Simulation summary

1. Ni2CuAl in Cmmm: r²SCAN permittivity at 633 nm (ε1) -7.5, permittivity at 633 nm (ε2) 18
2. Mg5In8Sn in I-4: r²SCAN permittivity at 633 nm (ε1) -29, permittivity at 633 nm (ε2) 26
3. Pd8GeTe2 in C2/m: r²SCAN permittivity at 633 nm (ε1) -3.3, permittivity at 633 nm (ε2) 19
4. ScAgGe2 in P4/mmm: r²SCAN permittivity at 633 nm (ε1) -9.1, permittivity at 633 nm (ε2) 22
5. ScRhSi in Pnma: r²SCAN permittivity at 633 nm (ε1) 6.8, permittivity at 633 nm (ε2) 17
6. Y2ThRu3 in P-3m1: r²SCAN permittivity at 633 nm (ε1) 2.5, permittivity at 633 nm (ε2) 14
7. NaSnSb in P63mc: r2SCAN+rVV10 permittivity at 633 nm (ε1) 23, permittivity at 633 nm (ε2) 10
8. MgPd5Au2 in I4/mmm: r²SCAN permittivity at 633 nm (ε1) -9.9, permittivity at 633 nm (ε2) 15
9. Ta2ZnC in P63/mmc: r²SCAN permittivity at 633 nm (ε1) 4.2, permittivity at 633 nm (ε2) 22
10. TiTa6Ru5 in Cmmm: r²SCAN permittivity at 633 nm (ε1) 2.2, permittivity at 633 nm (ε2) 30
11. Pd3BiTe in P2/m: r²SCAN permittivity at 633 nm (ε1) -3.8, permittivity at 633 nm (ε2) 16
12. La2PdAg3 in Pmm2: r²SCAN permittivity at 633 nm (ε1) -4.6, permittivity at 633 nm (ε2) 9.7
13. Sr3Mg3Zn8 in Immm: r²SCAN permittivity at 633 nm (ε1) -17, permittivity at 633 nm (ε2) 16
14. Ti3Al5 in I4/mmm: r²SCAN permittivity at 633 nm (ε1) -1.3, permittivity at 633 nm (ε2) 24
15. YIrAl4 in Pmma: r²SCAN permittivity at 633 nm (ε1) 4.4, permittivity at 633 nm (ε2) 33
16. Ta7Mo in C2/m: r²SCAN permittivity at 633 nm (ε1) -1.2, permittivity at 633 nm (ε2) 12
17. Hf2NiIr in P21/m: r²SCAN permittivity at 633 nm (ε1) -2.2, permittivity at 633 nm (ε2) 21
18. Y2CuGe4 in Amm2: r²SCAN permittivity at 633 nm (ε1) -1.1, permittivity at 633 nm (ε2) 23
19. ScTiIrZn in F-43m: r²SCAN permittivity at 633 nm (ε1) -0.21, permittivity at 633 nm (ε2) 14
20. La3RuAu2 in Cmmm: r²SCAN permittivity at 633 nm (ε1) -2.3, permittivity at 633 nm (ε2) 22
21. La2Ir3PdSb4 in P-4m2: r²SCAN permittivity at 633 nm (ε1) 2.4, permittivity at 633 nm (ε2) 11
22. BaNi2Si2 in I4/mmm: r²SCAN permittivity at 633 nm (ε1) -6.9, permittivity at 633 nm (ε2) 8.8
23. Ag2Ga10Sn in Fmmm: r²SCAN permittivity at 633 nm (ε1) -42, permittivity at 633 nm (ε2) 25
24. Zr3PdPt2In2Ga in Amm2: r²SCAN permittivity at 633 nm (ε1) 11, permittivity at 633 nm (ε2) 32
25. Ga12Al6Ge in R-3: r²SCAN permittivity at 633 nm (ε1) -34, permittivity at 633 nm (ε2) 25
26. Pt2ZnGa3 in Pmc21: r²SCAN permittivity at 633 nm (ε1) 3.1, permittivity at 633 nm (ε2) 21
27. Bi4SeS2 in R-3m: r2SCAN+rVV10 permittivity at 633 nm (ε1) 12, permittivity at 633 nm (ε2) 13
28. BiFeSbO6 in P312: r2SCAN+U permittivity at 633 nm (ε1) 3.6, permittivity at 633 nm (ε2) 1.5
29. YNiAl in P-62m: r²SCAN permittivity at 633 nm (ε1) 2.9, permittivity at 633 nm (ε2) 22
30. Hf3Au4 in I4/mmm: r²SCAN permittivity at 633 nm (ε1) 8.4, permittivity at 633 nm (ε2) 19
31. MgNiRh4Ga2 in P4/mmm: r²SCAN permittivity at 633 nm (ε1) -2.0, permittivity at 633 nm (ε2) 24
32. Ni2CoS4 in Imma: r²SCAN permittivity at 633 nm (ε1) 2.0, permittivity at 633 nm (ε2) 20